When Hf₂LaKO₆(100) surface (Imm2, orthorhombic) (film thickness 5.9 Å) is calculated with DFT-PBEsol, the calculated E_g (direct) is 3.877 eV.
When ZrHf₂S₂Se₄ (Cm, monoclinic) is calculated with PBE+D3(BJ), the hole effective mass (harmonic mean over directions) is 0.325 m₀.
When BiNa₃O₄(100) surface (I-42m, tetragonal) (film thickness 5.2 Å) is calculated with DFT (r2SCAN), the CBM depth below vacuum is 3.84 eV.
When the (100) surface of K4NaCl5 (C2/m) (12.8 Å film) is calculated with PET-OMat-S+D3(BJ) (machine-learned potential), the surface energy σ is 0.47 J m⁻².